DFT results

Task: estimate the r2SCAN result for the (112̄0) surface plane of BaIrRhCu intermetallic [R3m] (8.7-Å-thick slab).
Answer: total magnetic moment per atom 0.25 μ_B/atom

Q: What does optPBE-vdW give for the (001) surface plane of NiAu intermetallic [P4/nmm] (13.9-Å-thick slab)?
A: The total magnetic moment per atom is 0.23 μ_B/atom.

Q: What does r2SCAN+rVV10 give for Ca₂Mn₂VO₈ (calcium manganese vanadium oxide) [C2]?
A: The total magnetic moment per atom is 0.54 μ_B/atom.

Q: What does r2SCAN+D3(BJ)-ATM give for a 2D sheet of CuV₂F₁₂ (copper vanadium fluoride) [P1̄] (2-layer stack)?
A: The total magnetic moment per atom is 0.07 μ_B/atom.

Q: What does r2SCAN give for the (100) surface of Pt2PdNi6 [P42/mnm] (7.7 Å film)?
A: The total magnetic moment per atom is 0.71 μ_B/atom.

Task: estimate the HSE06 result for the (112̄0) surface plane of RbNiInCl₆ (rubidium nickel indium chloride) [P312] (6.3-Å-thick slab).
Answer: total magnetic moment per atom 0.22 μ_B/atom

Task: estimate the r2SCAN result for the (110) surface plane of CoPtNi₂ intermetallic [P4mm] (5.5-Å-thick slab).
Answer: total magnetic moment per atom 1.01 μ_B/atom

Task: estimate the PBEsol result for VWO₅ (vanadium tungsten oxide) [P4/n].
Answer: total magnetic moment per atom 0.14 μ_B/atom